First-principles data

copper molybdate-III (P$\bar{1}$, no. 2), neutral O monovacancy, under O-rich conditions, 2i site with fractional coordinates 0.28, 0.95, 0.91 by DFT-r2SCAN -> ΔE$_{f}$ 2.6 eV
NaCl-type lithium hydride, Pm atom occupying a Li lattice site by DFT-HSE06 (remark: 4f levels left out) -> (+2/+1) CTL above the VBM 2.47 eV, (+2/+1) CTL below the CBM 1.50 eV, (+1/0) CTL above the VBM 3.24 eV, (+1/0) CTL below the CBM 0.73 eV
lanthanum fluoride selenide (LaSeF) (P6$_{3}$/mmc, no. 194), interstitial Se by r2SCAN with HSE06 band edges (remark: further charges may be stable) -> ZPL position for electron capture by a center of charge +2 1.98 eV, lattice relaxation energy for electron capture by the +2 charge state 1.51 eV, mean energy of the phonons coupled to electron capture by a center of charge +2 16 meV, HR factor S, lower limit (e⁻ capture, charge state +2) 95.6, configuration-coordinate crossing-point barrier for electron capture by the +2 charge state 0.04 eV
Ta3Zn3N (Fd-3m), neutral Ta vacancy, Ta-rich by DFT-r2SCAN -> ΔE$_{f}$ 2.4 eV
TaPt$_{2}$ (Cmcm, no. 63), interchange of one Pt atom and one Ta atom, charge: 0 by DFT-r2SCAN -> site-exchange energy for two neighboring atoms 2.99 eV
ZrSnS3 (Pnma), (100) surface, ending in Sn over S (out of ZrS), S, Zr (out of ZrS) and S, from the bulk band edges by r2SCAN+rVV10 -> conduction band minimum below the vacuum level 3.9 eV
CsAgCl$_{2}$ (Cmcm, no. 63), vanadium atom occupying an Ag lattice site by r2SCAN+rVV10 with HSE06 band edges -> (+2/+1) CTL above the VBM 0.92 eV, (+2/+1) CTL below the CBM 2.87 eV, (+1/0) CTL above the VBM 3.03 eV, (+1/0) CTL below the CBM 0.76 eV
beta-TaON (P21/c), Er on Ta's site by r2SCAN with HSE06 band edges -> ZPL position for electron capture by a center of charge +2 2.44 eV, lattice relaxation energy for electron capture by the +2 charge state 0.66 eV, mean energy of the phonons coupled to electron capture by a center of charge +2 91 meV, HR factor S, lower limit (e⁻ capture, charge state +2) 7.2, configuration-coordinate crossing-point barrier for electron capture by the +2 charge state 1.21 eV, luminescence band maximum for radiative capture of an electron by the defect with charge +2 1.78 eV
Sr$_{3}$Mg$_{2}$Cu$_{2}$As$_{4}$ (P$\bar{3}$m1, no. 164), Zn atom occupying a Cu lattice site, growth conditions most conducive to defect formation by r2SCAN with HSE06 band edges -> formation energy in the +1 charge state with the Fermi level at the valence band maximum 0.07 eV
NiPt3Si4 (P21/m), (100) surface, ending in 2 Si over 4 Pt by DFT-r2SCAN -> workfunction 5.0 eV
ordered TiGe$_{0.25}$Si$_{1.75}$ (I2$_{1}$2$_{1}$2$_{1}$, no. 24), Si vacancy hopping, path: the easiest by r2SCAN on a learned potential's paths -> migration energy barrier 0.35 eV
Na$_{3}$InCl$_{6}$ (10$\bar{1}$1) (P$\bar{3}$1c, no. 163), Cl-terminated, with Na beneath by r2SCAN+rVV10 -> offset of occupied surface levels above the VB edge 0.60 eV, mean of the two principal surface stresses (tension positive) -0.1 N/m
MgMo$_{3}$S$_{4}$ (010) (P$\bar{1}$, no. 2), S-terminated, with S and Mg beneath, from the bulk band edges by DFT-r2SCAN -> conduction band minimum below the vacuum level 3.5 eV
CuZn2AlSe4 (I-42m), (110) surface, ending in Zn2Se2 over CuAlSe2 and, on the other side, ending in CuAlSe2 over Zn2Se2 by DFT-r2SCAN -> avg. surface energy γ$_{s}$ 0.47 J/m2, average tensile surface stress (τ$_{11}$ + τ$_{22}$)/2 0.4 N/m
gallium arsenide (GaAs), Si atom occupying a Ga lattice site neighboring a Sn atom occupying a Ga lattice site by DFT-HSE06 -> total magnetic moment in charge state +2 0 μ_B
Ba$_{3}$Si$_{2}$B$_{6}$O$_{16}$ (011) (P$\bar{1}$, no. 2), terminated by half a plane of Ba, with B beneath by DFT-r2SCAN -> offset of occupied surface levels above the VB edge 0.52 eV, mean of the two principal surface stresses (tension positive) 0.0 N/m
sinoite (disilicon dinitride oxide), oxygen–silicon divacancy by DFT-r2SCAN -> metastable (+1/0) CTL above the VBM 0.74 eV
Nb$_{4}$FeP (110) (P4/mcc, no. 124), terminated by half a plane of Nb, with Nb beneath by DFT-r2SCAN -> E$_{surf}$ 2.6 J/m2
BaAu$_{2}$GeS$_{4}$ (011) (C222$_{1}$, no. 20), AuS-terminated, with 3 S beneath, from the bulk band edges by DFT-r2SCAN -> conduction band minimum below the vacuum level 4.3 eV
MgHfN$_{2}$ (100) (I4$_{1}$/amd, no. 141), MgHfN$_{2}$-terminated, with MgHfN$_{2}$ beneath, from the bulk band edges by DFT-HSE06 -> conduction band minimum below the vacuum level 2.8 eV
C$_{6}$H$_{7}$BrO$_{3}$ (P2$_{1}$2$_{1}$2$_{1}$, no. 19), H monovacancy by DFT-HSE06 (remark: further charges may be stable) -> (+1/0) CTL above the VBM 0.28 eV, (+1/0) CTL below the CBM 5.09 eV, (0/−1) CTL above the VBM 3.44 eV, (0/−1) CTL below the CBM 1.92 eV
SrCo$_{2}$Al$_{9}$ (P6/mmm, no. 191), dilute limit of Sn doping by DFT-r2SCAN (remark: it replaces Al) -> enthalpy of dissolution per solute atom at saturation 0.37 eV, solute relaxation volume 5.3 Å³ per solute atom
ScRuSn (103) (I4/mmm, no. 139), terminated by half a plane of Ru, with Sc beneath by DFT-r2SCAN -> workfunction 3.4 eV
C$_{5}$H$_{10}$N$_{7}$NaO$_{2}$ (010) (P$\bar{1}$, no. 2), terminated by H (out of CH), with CN, H, half a plane of N, C, CH, H, N, H, C, C (out of CH) and H beneath, from the bulk band edges by r2SCAN+rVV10 -> conduction band minimum below the vacuum level 1.3 eV